DFT results

| formula | space group | method | remark | volume [Å³ per atom] |
|---|---|---|---|---|
| PbClI | P4/nmm, #129 | r2SCAN | - | 31.2 |
| V2Te3 | R-3 | HISS | not the ground state; doubtful | 26.3 |
| YScSe2O6F2 | Pm | PBEsol | - | 15.3 |
| BaSn5Te6 | C2/m | r2SCAN | - | 34.6 |